DFT results

According to r2SCAN, an Al atom occupying a Zn lattice site (site 3 of 6) in Zn6SeTe5 (Cm) (substitution level 1/18) has a theoretical largest spacing between adjacent energy levels near the Fermi level of 1.435 eV and a theoretical gap between the highest occupied and lowest unoccupied levels of 0.000 eV.
When WO3 (P21/c) is measured, the band gap is 2.8 eV (n-type). At the HSE06 level, Zn substituting for W in WO3 (P-421m) (1 in 8) (remark: doubtful) shows a theoretical largest spacing between adjacent energy levels near the Fermi level of 0.970 eV.